DFT results

1. MgCN2 [R-3m]: r2SCAN bulk modulus K 106 GPa
2. MgCu2O4 [I41/amd]: r2SCAN bulk modulus K 82 GPa
3. Cu2TiSe3 [C2/m]: r2SCAN bulk modulus K 55 GPa
4. pyrochlore Sn2Bi2O7: r2SCAN bulk modulus K 176 GPa
5. orthorhombic SnMgN2: r2SCAN+rVV10 bulk modulus K 135 GPa
6. Zr4Sc2MgO12 [P-1]: r2SCAN bulk modulus K 191 GPa
7. BiSc4Se3 [Pmmm]: PBEsol bulk modulus K 82 GPa
8. CuGa2Te4 [I-42m]: r2SCAN+rVV10 bulk modulus K 39 GPa
9. Al4SbAs3 [P-43m]: PBEsol bulk modulus K 66 GPa
10. IrRh2Ag3S6 [C2/m]: r2SCAN bulk modulus K 101 GPa
11. TiHf3Sr4O12 [P-1]: r2SCAN bulk modulus K 170 GPa
12. 1T-RhTe2 [P-3m1]: r2SCAN+D4 bulk modulus K 57 GPa
13. Ca3Pd4Bi8 [Pbam]: r2SCAN+rVV10 bulk modulus K 58 GPa
14. Sc8C2N3 [C2/m]: r2SCAN bulk modulus K 124 GPa
15. Zn4RuY2 [P4/nmm]: r2SCAN bulk modulus K 99 GPa
16. Sn3AgCs [I4mm]: r2SCAN bulk modulus K 36 GPa
17. BiPbSe2F [P4/nmm]: r2SCAN+rVV10 bulk modulus K 54 GPa
18. Al3ZnRh4 [Pmmm]: r2SCAN bulk modulus K 211 GPa
19. VNdGe3 [P63/mmc]: r2SCAN bulk modulus K 94 GPa
20. Ba2ThO4 [Pbam]: r2SCAN bulk modulus K 93 GPa
21. PbSi29N40 [Pm]: r2SCAN bulk modulus K 246 GPa
22. Ta2TiC3 [Immm]: r2SCAN bulk modulus K 315 GPa
23. HgCu2Tm2 [P4/mbm]: r2SCAN bulk modulus K 86 GPa
24. ScGdO2 [R-3m]: r2SCAN bulk modulus K 120 GPa
25. OsEu2H5 [I4mm]: r2SCAN bulk modulus K 58 GPa
26. monoclinic MoMnSr2O6: r2SCAN bulk modulus K 135 GPa
27. quadruple perovskite Mn4Cu3YO12: r2SCAN bulk modulus K 231 GPa
28. ScPt2In2 [Pmmn]: r2SCAN bulk modulus K 119 GPa
29. IrNb8Ta7C16 [P-1]: r2SCAN bulk modulus K 312 GPa
30. CsP5 [Pmc21]: r2SCAN+rVV10 bulk modulus K 25 GPa
31. AlCaBaO3Cl [P4/nmm]: r2SCAN bulk modulus K 67 GPa
32. Bi2SbTe3 [P-3m1]: r2SCAN bulk modulus K 23 GPa